crystal  space group  method  theoretical E$_{gap}$ [eV]
hexagonal Ca$_2$InBi$_2$  No. 194  r²SCAN+rVV10  0.00
monoclinic Ni$_5$PdTe$_{12}$  No. 12  r²SCAN+rVV10  0.00
orthorhombic Ag$_2$SnTe$_2$Se  No. 36  HSE06  0.54
Na2CdMnBr6  R3  HSE06  3.49